Within HSEsol, a freestanding sheet of ordered ThSe0.5S2.5 [Pm] (2 layers) is found to have a calculated band gap of 2.57 eV. A neutral Ta-on-Zr antisite in HfTa2ZrSi4 [Pmm2] (32-atom cell) was studied in r2SCAN meta-GGA, where its mean outward shift of the defect site's first shell of neighbours equals -0.041 Å and its largest shift of a host atom equals 0.077 Å. Within DFT (PBEsol), the (001) surface of pyrite-type HAlO2 (9.5 Å film) is found to have an ionization energy of 6.99 eV. The (110) surface of zinc-blende SiGe [F-43m] (21.8 Å film, hydrogen-capped) was studied in HSE06@PBE, where its calculated smallest direct gap equals 1.473 eV. Within PET-OMAD-S (machine-learned potential), ZrPd4Si [P-6] is found to have an elastic constant C44 of 47.26 GPa, a highest zone-centre vibration of the computed cell of 353.4 cm⁻¹, a Poisson's ratio (Hill average) of 0.398, a longitudinal speed of sound in a polycrystal of 4.755 km/s, a transverse speed of sound in a polycrystal of 1.955 km/s and an elastic Debye temperature of 266.0 K. Within WC, Al2NP [P3m1] is found to have a calculated gap between filled and empty levels of 0.000 eV. Within PET-OMAD-S+D3(BJ) (machine-learned potential), ZrHf2S3Se3 [Cm] is found to have a lowest optical phonon at the zone centre (negative if imaginary) of 60.81 cm⁻¹. The (11-20) surface of AgSbSeTe [P3m1] (6.4 Å film) was studied in HSE06@PBE, where its calculated band gap equals 0.75 eV.